formula & space group & theory & average volume per atom [Å^3/atom] \\
\hline
ordered ScTa₀.₅Nb₀.₅O₄ & P2 & PBE & 11.9 \\